Computed values

Formula & Symmetry & Theory & Result \\
\hline
In$_{3}$AlSc$_{2}$N$_{6}$ & P1 & PBE & computed band gap 1.67 eV \\
WTaC$_{2}$ & P4/mmm & SevenNet-l3i5 (machine-learned potential) & lowest optical phonon at the zone centre (negative if imaginary) -76.70 cm⁻¹ \\
Ti2Mo2CN & I-4m2 & r²SCAN & volume 12.7 Å³ per atom \\
P$_{2}$Se$_{3}$ & P2$_{1}$/c & SevenNet-0+D3(BJ) (machine-learned potential) & formation energy -0.01 eV per atom \\